DFT results

hydrogen interstitial near the heterointerface of an amorphous HfO2 film on amorphous InGa3Zn2O8, depth of 1.4 Å in amorphous InGa3Zn2O8 from interface 1, 1 O neighbor(s) in charge state +1, 1 In and 1 Zn neighbor(s) in charge state -1 | HSE06 (remark: one site in one model; one charge is only metastable; the glass itself may hold the carrier; includes a wider rearrangement of the stack; this method missed its lab check) | transition level above valence band of amorphous InGa3Zn2O8 (+1/-1) 3.79 eV | transition level below conduction band of amorphous InGa3Zn2O8 (+1/-1) -0.93 eV | transition level above valence band of amorphous HfO2 (+1/-1) 3.27 eV | transition level below conduction band of amorphous HfO2 (+1/-1) 2.28 eV
interstitial H near the interface of amorphous Al2O3 on amorphous InGa3Zn2O8, 5.5 Å into the amorphous InGa3Zn2O8 from interface 2, bonded to 1 O at charge +1, bonded to 2 Ga at charge -1 | HSE06 (remark: one site in one model; one charge is only metastable; the glass itself may hold the carrier; this method missed its lab check) | transition level above valence band of amorphous InGa3Zn2O8 (+1/-1) 3.62 eV | transition level below conduction band of amorphous InGa3Zn2O8 (+1/-1) -0.76 eV | transition level above valence band of amorphous Al2O3 (+1/-1) 3.21 eV | transition level below conduction band of amorphous Al2O3 (+1/-1) 2.23 eV